monoclinic Sc₆SbAs₃Se₂ in C2, No. 5 by DFT-PBEsol => frequency of the lowest Γ-point optical mode (negative values denote imaginary frequencies) 91.67 cm⁻¹
trigonal BaV₂PdO₈ in P-3, No. 147, -1% (11-20) biaxial strain by DFT-PBEsol => E_strained − E_unstrained 0.853 meV atom⁻¹, avg. in-plane stress (+ = tension) -0.989 GPa
orthorhombic MoPt₂ in Immm, No. 71, -3% strain along the [010] axis, no transverse cell relaxation by OFR2 => electronic density of states near the Fermi level (within about 0.2 eV) 0.590 states/eV per atom, average electron speed at the Fermi level 5.376 10⁵ m/s, E_strained − E_unstrained 20.12 meV atom⁻¹, uniaxial tensile stress (negative in compression) -14.65 GPa
1T-MnSe₂, +2.25% (0001) biaxial strain by DFT-r2SCAN => magnetization M 1.02 μB per atom; vs measured: MnSe2 (P-3m1): saturation moment per atom 1.3 μB (monolayer, film, approximate, MBE-grown on GaSe-seeded GaAs)
Ba2CaPbSe4 in P2/m by DFT-r2SCAN (remark: without LO-TO splitting) => ω_max(Γ) 181 cm⁻¹
trigonal HgZn₇Te₈ in P3m1, No. 156 by DFT-PBEsol => V/N 28.7 Å^3/atom
Sr2SnTe3Se in Ama2 by DFT-r2SCAN => electron effective mass 0.42 m0
monoclinic Cd₂Sn₂As₂BiSb in C2, No. 5 by DFT-HSE06 (remark: doubtful: the gap is so narrow that the bands may be crossed or inverted) => calculated minimum direct energy gap 0.114 eV
monoclinic Ti₄MoWAl₆ in C2/m, No. 12, +1.6% strain along the [010] axis, no transverse cell relaxation by PET-OMat-S (machine-learned potential) => frequency of the lowest Γ-point optical mode (negative values denote imaginary frequencies) 108.2 cm⁻¹
tetragonal AlSc₂Hf in P4/mmm, No. 123 by PET-MAD-S 1.6 (machine-learned potential) => shear modulus (VRH average) 50.52 GPa, E_VRH 122.8 GPa, stiffness matrix element C11 122.6 GPa, stiffness matrix element C12 37.20 GPa, stiffness matrix element C13 54.58 GPa, stiffness matrix element C33 108.4 GPa
trigonal ZrPt₂S₃Se₃ in P3m1, No. 156 by vdW-DF => calculated band gap Eg 0.20 eV
monoclinic V₂Pd₈NiRu in C2/m, No. 12 by DFT-HSE06 => calculated band gap Eg 0.00 eV
Zr3C in Immm by DFT-r2SCAN => V/N 19.3 Å^3/atom
Ag3AuTe2 in R32 by DFT-r2SCAN => enthalpy of formation -0.05 eV/atom
tetragonal IrNiIn₄ in P4/mmm, No. 123 by DFT-PBEsol => enthalpy of formation -0.14 eV/atom
PbSb2SnO6 in R3 by DFT-r2SCAN => frequency of the lowest Γ-point optical mode (negative values denote imaginary frequencies) 52.53 cm⁻¹, orientationally averaged electronic relative permittivity εr,∞ 4.006, orientationally averaged refractive index in the long-wavelength limit 2.002, birefringence Δn (ne − no) -0.056
tetragonal Ta₂PdAu₃ in P4mm, No. 99 by DFT-r2SCAN => enthalpy of formation -0.13 eV/atom
Ag2H6N2IBr in Pm by AM05 => orientationally averaged electronic relative permittivity εr,∞ 3.864, orientationally averaged refractive index in the long-wavelength limit 1.966
Heusler LiRhGa₂ by PBEsol+DMFT => maximum long-time d-shell magnetic moment in the paramagnetic phase 0.037 μB, largest instantaneous d-shell magnetic moment 1.131 μB, quasiparticle mass enhancement 1.043
monoclinic HfZrO₄ in P2₁/c, No. 14 by DFT-r2SCAN => V/N 12.6 Å^3/atom
rhombohedral ZnB₂GeO₆ in R-3, No. 148 by MACE-MPA-0 (machine-learned potential) => frequency of the lowest Γ-point optical mode (negative values denote imaginary frequencies) 157.0 cm⁻¹
Cd3HgBi4As4 in P3m1 by DFT-PBEsol => polycrystalline transverse sound velocity 1.425 km s⁻¹, θD from elastic constants 161.0 K
tetragonal Zr₂NbIn in P4/mmm, No. 123 by DFT-PBEsol => incompressibility 115 GPa
tetragonal WPtRu in P4/nmm, No. 129 by PET-OMat-S (machine-learned potential) => V/N 15.2 Å^3/atom
orthorhombic HgZn₂SeTe₂ in Imm2, No. 44 by DFT-HSE06 => calculated minimum direct energy gap 1.064 eV
orthorhombic MgHg₂ZnTe₂S₂ in Fmm2, No. 42 by vdW-DF3-opt1 (remark: doubtful: it includes the strain energy of another functional's geometry) => enthalpy of formation -0.48 eV/atom
BaMg2AsBi in P3m1 by PET-MAD-S 1.6 (machine-learned potential) => incompressibility 40 GPa
HgMg3Te2Se2 in Cmm2 by DFT-r2SCAN => mean Te–neighbor distance (4 nearest neighbors) 2.781 angstrom
triclinic C₂FNO in P-1, No. 2 by rVV10 (remark: doubtful) => hole conductivity effective mass (directional harmonic mean) 7.373 m0
CaMgBiCl in R-3m by DD-r²SCANH+SOC => calculated band gap Eg 1.80 eV
trigonal Zn₃S₂Te in P3m1, No. 156 by PET-OMat-S+D3(BJ) (machine-learned potential) => stiffness matrix element C44 21.80 GPa, ν (Hill average) 0.309, longitudinal wave velocity of the polycrystalline aggregate 4.516 km s⁻¹, polycrystalline transverse sound velocity 2.374 km s⁻¹, θD from elastic constants 281.2 K
HfSn2S6 in P-31m by r²SCAN+D3(BJ) => enthalpy of formation -0.96 eV/atom